[r2SCAN+rVV10] amorphous Nb2O5 network, reaction Nb-O + H2O → Nb-OH + H-O of one molecule with one Nb-O bond, at one 3.99 Å bond picked for a low transition state, with the attacked Nb bonded to 6 O, and the leaving O to 2 Nb at angles of 55° and 167° to the bond, in the product (remark: a learned potential made the glass; other bonds change too; the molecule splits at another bond first; the attacked bond doesn't fully break): Bader charge on the attacked Nb atom = 2.86 e, atoms-in-molecules (AIM) net charge of the leaving oxygen = -1.24 e, q_Bader(O of the molecule) = -1.16 e, Bader charge on the transferred H atom = 0.67 e